According to transition-state theory on ωB97M-V//r2SCAN+rVV10, the reaction GeH3* → GeH* + H2(g) (elimination from an adsorbed fragment; the group's H leaves with one of its own H atoms) at the two atoms of one dimer (Ge-GeH3 and Ge-H) on otherwise H-covered Ge(001) with a (2×1) reconstruction (2.56 nm² surface cell) (remark: not checked against measurements; a higher saddle may lie on the way; the surface rearranged as it relaxed) has a log10 of the rate constant of crossing the barrier in s⁻¹ (300 °C) of -2.6, a log10 of the rate constant of crossing the barrier in s⁻¹ (400 °C) of -0.3 and a log10 of the rate constant of crossing the barrier in s⁻¹ (500 °C) of 1.5.
At the HSE06 on r2SCAN+rVV10 geometries level, (Mg, Ta) co-doped layered hexagonal AlN with 16.7% Mg and 8.33% Ta on the cation sites, layers held flat (in-plane cell vectors of the wurtzite phase's (0001) plane scaled by -2% biaxial strain, one special quasi-random Al36Mg8Ta4N48 cell) (remark: not checked against measurements) shows a highest filled level relative to the wurtzite film's (aligned at the anions) of 0.91 eV and a lowest empty level relative to the wurtzite film's (aligned at the anions) of -0.54 eV.
At the PBE0-D3(BJ) level, the gas-phase reaction IrF3 → IrF2 + F shows a Ir-F distance to the leaving ligand in the reactant of 1.843 Å, a total Wiberg-Mayer bond order to the leaving ligand of 0.82, a relaxed force constant of the bond that breaks of 472 N/m, a Bader charge on the leaving ligand in the reactant of -0.50 e and an electronic dissociation energy to unrelaxed fragments of 321 kJ/mol.
At the r2SCAN level, a Si dangling bond (backed by two Si and one Ge, a centre of the Pb family) near the interface of SiO2/Si0.75Ge0.25(001) interface with the Si0.75Ge0.25 strained to Si (0.9 Å into the Si0.75Ge0.25 from interface 1, total charge +1, reaction: Si-H → bare Si + H in a nearby bond) (remark: one path at one site in one model; the products have a lower arrangement; the same calculation in HSE06 missed its lab check) shows an energy of the final state relative to the neutral passivated site alone and a hole at the valence edge of Si0.75Ge0.25 of 2.13 eV.
At the PBEsol on r2SCAN+rVV10 geometries level, a T-phase (P42/nmc) Hf0.5Zr0.5O2 (110) film with 6 layers of metal ions and vacuum on both sides (indices defined for lattice constants 3.6, 3.6, 5.2 Å, hafnium and zirconium occupying alternate planes, double-sided adsorption with 2 NH3 per side in a 26 Å² cell) (remark: not checked against measurements) shows an energy of the crystal that it was cut from relative to the bulk monoclinic (P21/c) phase of 106.6 meV per cation.
According to r2SCAN, orthorhombic (oIII, Pca2_1) Hf0.5Zr0.5O2 with 3.12% of its oxygen sites left vacant without charge compensation ((111) thin film under +2% biaxial strain, one quasirandom Hf16Zr16O62 supercell) (remark: not checked against measurements) has a mean static permittivity (at fixed strain) of 26.2, a static permittivity normal to the film (at fixed strain) of 24.5, a mean optical permittivity of 5.26, a static permittivity along the long axis a (at fixed strain) of 22.1, a static permittivity along b (at fixed strain) of 28.4 and a static permittivity along the polar axis c (at fixed strain) of 28.0.
According to ωB97M-V//ωB97X-D3(BJ), gaseous PtF6 (name: platinum hexafluoride) has a change in the cation's energy on relaxing from the neutral's geometry of -0.15 eV and a change in the anion's energy on relaxing from the neutral's geometry of -0.18 eV.
According to ωB97X-D3(BJ), the product complex of the gas-phase ligand exchange TaF5 + Zn(C2H5)2 → Ta(C2H5)F4 + Zn(C2H5)F (singlet) has an entropy at 298 K and 1 bar relative to the separated reactants of -163.0 J/(mol K), a F-Zn distance (shorter additional bond between the two reactants) of 2.11 Å, a F-Zn Mayer bond order (shorter additional bond between the two reactants) of 0.24, a F-Zn distance (longer additional bond between the two reactants) of 2.21 Å, a F-Zn Mayer bond order (longer additional bond between the two reactants) of 0.18 and a total Hirshfeld charge on the first reactant's atoms of -0.26 e.
At the RPBE-D3//r2SCAN+rVV10 level, NH3 on the bare (11-20) face of 4H-SiC (undissociated, 0.93 molecules/nm²) (remark: the same calculation in r2SCAN+rVV10 missed its lab check) shows an adsorption energy (negative if bound) of -2.13 eV.
According to r2SCAN-D4//ωB97X-D3(BJ), the gas-phase dissociative electron attachment e⁻ + GaFCl2 → GaFCl + Cl⁻ (remark: not checked against measurements) has a thermochemical threshold energy at 0 K of 0.50 eV.
At the PBEsol ΔSCF on r2SCAN+rVV10 geometries level, an O atom (in CH3O3S; bonded to S, and to Si of the surface) of the adsorbed product of the step OH* + MeSO3H → O3SMe* + H2O on OH-terminated α-cristobalite SiO2(101) bearing 4.9 single Si–OH groups per square nanometer (surface coverage 0.61 nm⁻²) (remark: not checked against measurements; the product may have lower forms) shows a core-level O 1s binding-energy shift (relative to O bonded to S in gaseous MeSO3H) of 0.77 eV.
According to binary-encounter-Bethe (BEB) theory on Hartree-Fock orbitals with an ωB97M-V threshold, gaseous SiCl2(OH) (name: dichloro(hydroxo)silicon) (remark: not checked against measurements) has an electron-impact ionization rate coefficient (Maxwellian electrons, kT = 2 eV) of 2.4e-16 m³/s, an electron-impact ionization rate coefficient (Maxwellian electrons, kT = 3 eV) of 1.9e-15 m³/s, an electron-impact ionization rate coefficient (Maxwellian electrons, kT = 5 eV) of 1.3e-14 m³/s and an electron-impact ionization rate coefficient (Maxwellian electrons, kT = 10 eV) of 6.9e-14 m³/s.
At the HSE06 level, migration of the H interstitial in cubic diamond (C) (path: the lowest for long-range travel, charge -1) shows a migration barrier of 2.46 eV.
According to r2SCAN, cobalt at the Σ27 (115)[1-10] symmetric tilt boundary in face-centered cubic copper (most energetically favourable site, 1 impurity atom per 1.00 nm²) has a shortest Co-Cu distance from the solute of 2.53 Å, a Bader charge of the Co solute of 0.24 e, a Hirshfeld magnetic moment of the Co solute of 1.90 μB and a Voronoi volume of the Co solute of 12.6 Å³.
According to B2GP-PLYP-D3(BJ)//ωB97X-D3(BJ), the gas-phase ion-pair formation e⁻ + Ir(thd)(CO) → Ir(thd)⁻ + CO⁺ + e⁻ (thd: 2,2,6,6-tetramethyl-3,5-heptanedionato) (remark: not checked against measurements; a ground state's spin is unsure; spin-contaminated) has a thermochemical threshold energy at 0 K of 16.71 eV.
According to ωB97M-V/SMD//B3LYP-D4, the transition state in the aqueous cleavage of the Si-H bond of Si(SiH3)3-H (a cluster model of silicon) by HCl (3 further explicit waters, etchant at 1 mol/L, its parts already together, direct path with no adduct; at this point: Si-Cl forms, Si-H breaks and H transfer) has a Si-H Wiberg bond order (bond to the leaving group) of 0.34, an intrinsic atomic orbital charge on the central Si of 0.15 e, an intrinsic atomic orbital charge on the leaving H of -0.22 e and a Si-Cl Wiberg bond order (forming bond) of 0.44.
At the CCSD(T)//ωB97X-D3(BJ) level, the gas-phase conversion of MoF6 to Mo(SiH3)F5 via silylation by Si2H6 with release of SiH3F (remark: not checked against measurements) shows a reaction enthalpy at 298 K of -60.7 kJ/mol.
At the harmonic transition-state theory on optB88-vdW//rev-vdW-DF2 level, the reaction Al(CH2CHCH2)Cl2* → Al(CH2CHCH2)Cl* + Cl* on Al/Co-terminated CoAl(110) (remark: the same calculation in rev-vdW-DF2 missed its lab check on barriers) shows a log10 of the forward rate constant in s⁻¹ (200 °C) of 10.8, a log10 of the forward rate constant in s⁻¹ (300 °C) of 11.1, a log10 of the forward rate constant in s⁻¹ (400 °C) of 11.3, a log10 of the backward rate constant in s⁻¹ (300 °C, per site at unit coverages) of 10.5 and a log10 of the reaction probability per collision from the gas (300 °C) of 0.0.
At the PBEsol ΔSCF on r2SCAN+rVV10 geometries level, a surface Al atom (bonded to 6 Ni and 4 Al, and to Co of the adsorbate; level with the adsorbate-free surface's top heavy atom) beside intact adsorbed Co(CO)3(NO) on bare NiAl(110) surface (surface coverage 1.08 nm⁻²) (remark: its lab check passed, but had no case like this; its calibration, in a metal, may not carry over) shows a core-level Al 2p3/2 binding energy (from the Fermi level, calibrated to one measured line) of 72.46 eV.
At the LAK + Boltzmann transport with a constant mean free path level, Ir2Si in Pnma (r²SCAN meta-GGA geometry, axes labelled c, a, b from longest to shortest) (remark: the same calculation in r2SCAN missed its lab check) shows an apparent carrier density from the size of the mean Hall coefficient at 295 K of 25.7 ×10²² cm⁻³ and a Hall mobility at 295 K per nm of mean free path of 0.134 cm²/(V s).
At the LDA level, lanthanum- and titanium-doped Pca2_1 ZrO2 with the two dopants on 6.25% and 3.12% of the cation sites respectively and 1.56% of the O sites vacant for charge compensation (mechanically free, single Zr29La2TiO63 SQS, monodomain, long axis as 1, polarization as 3, sign of P taken from the fluorite reference) (remark: not checked against measurements) shows an elastic constant C11 of 356 GPa, an elastic constant C22 of 366 GPa, an elastic constant C33 of 350 GPa, an elastic constant C23 of 126 GPa, an elastic constant C13 of 122 GPa and an elastic constant C12 of 149 GPa.
According to ωB97M-V//ωB97X-D3(BJ), the gas-phase dissociation AsF2Br⁺ → AsF2 + Br⁺ (remark: not checked against measurements) has a dissociation energy at 0 K of 3.43 eV.
At the LAK + Boltzmann transport with a constant mean free path level, Nb3Si in I-4 (crystal structure from r2SCAN) (remark: not checked against measurements) shows a transverse orbital magnetoresistance Δρ/ρ (averaged over three axes, with field times mean free path at 100 T nm) of 4.1 %, a transverse orbital magnetoresistance Δρ/ρ (averaged over three axes, with field times mean free path at 1000 T nm) of 90 %, a longitudinal orbital magnetoresistance Δρ/ρ (averaged over three axes, with field times mean free path at 100 T nm) of 1.6 % and a longitudinal orbital magnetoresistance Δρ/ρ (averaged over three axes, with field times mean free path at 1000 T nm) of 28 %.
According to HSE06 on r2SCAN geometries, an H atom (of a hydroxyl; nearest O at 0.996 and 1.70 Å; its O has Zn at 1.95 Å (which has 4 O), Zn at 2.13 Å (4 O), In at 2.22 Å (6 O)) at interstitial H (charge -1; as a hydroxyl; nearest metals Zn at 2.3 Å, Zn at 2.4 Å, In at 2.5 Å, Ga at 2.6 Å and Ga at 2.8 Å) in amorphous oxide with a metal composition of In:Ga:Zn = 1:1:2 (remark: such values missed their lab check, which had only other elements; a learned potential made the glass; it may ionize in a larger cell; metals trap two of the electrons, and in HSE06 such forms are almost never as stable as charge +1) has a quadrupole coupling C_Q of ²H of 0.201 MHz and a field-gradient asymmetry η of 0.06.